First-principles data

compound	case	functional	result
the third transition state in the aqueous cleavage of the Sc-O bond of Sc(OH)2(H2O)-OSi(OH)3 (a cluster model of a silicate of Sc) by H2O2 (keeping its O-O bond)	3 further explicit waters, etchant at 1 mol/L, a path on which the metal first binds the new group; at this point: 2 H transfers	B3LYP-D4/C-PCM	internuclear distance of the scissile Sc–O bond to the leaving group 2.211 Å; imaginary frequency magnitude 1155 1/cm
second transition state in the aqueous cleavage of the Sc-O bond of Sc(OH)2(H2O)-OSi(OH)3 (a cluster model of Sc silicate) by HCl	3 further explicit waters, etchant at 1 mol/L, its parts already together, a path on which the metal first binds the new group; at this point: 2 H transfers	B3LYP-D4/C-PCM	internuclear distance of the scissile Sc–O bond to the leaving group 2.240 Å; imaginary frequency magnitude 754 1/cm
product complex of the gas-phase silylation Sc(acac)3 + SiH4 → Sc(SiH3)(acac)2 + Hacac	singlet; Hacac: acetylacetone (enol), acac: acetylacetonate	ωB97X-D3(BJ)	scissile Sc–O bond distance 2.19 Å; scandium-oxygen bond order from Mayer analysis for the bond that the reaction breaks 0.26; scissile H–Si bond distance 3.57 Å; hydrogen-silicon bond order from Mayer analysis for the bond that the reaction breaks 0.00; Sc-Si bond distance (bond that forms during the reaction) 2.76 Å; Mayer bond order of the Sc–Si bond formed in the reaction 0.79